Calculated properties

Task: estimate the DFT-PBEsol result for the band of the Si-O stretch of OH bonded to Hf and Si (one mode per cell) at the reacting site before the step Hf-O-H* + SiMe3(NMe2) → Hf-O-SiMe3* + HNMe2 (earlier: HfCl4 binds at O-H and loses Cl as HCl, then H2O replaces the grafted group's Cl with OH, releasing HCl (three times)) on low-cristobalite SiO2(101) (single-silanol coverage: 4.9 nm⁻²) (in-plane cell area of 1.6 nm²) (remark: such values missed their lab check in r2SCAN+rVV10).
Answer: harmonic wavenumber 828 cm-1